Formula & System & Theory & Remark & Infrared intensity per cell, sum of the two in-plane polarizations [km/mol] \\
\hline
amorphous SiO2 surface with 4.1 OH groups per nm² & band of the Si-O stretch of OH bonded to Si (mixed with the bend of OH bonded to Si; motion of the slab's own bonds; the higher in wavenumber of 2 such; one mode per cell) at the reacting site after the step O-H* + SiMe3(OEt) → O-SiMe2(OEt)* + CH4, 1.5 nm² cell & DFT (PBEsol) & not checked against measurements; one small patch, and a learned potential made the glass; the product may have lower forms; rough, from few k-points & 12 \\